ZnRb$_{2}$Cl$_{4}$ (space group I4/mmm, tetragonal) was studied in rSCAN (remark: doubtful: it includes the strain energy of another functional's geometry), where its enthalpy of formation equals -1.9 eV atom⁻¹.
Within DFT-r2SCAN, Ga$_{6}$InP$_{4}$Sb$_{3}$ (space group Cm, monoclinic) is found to have an enthalpy of formation of -0.3 eV atom⁻¹.